Computed values

Calculations on the (100) surface of TiW3 in C2/m (4.5 Å film) with DFT (LDA) yield a N(E) within ~0.2 eV of EF of 1.440 states/eV per atom.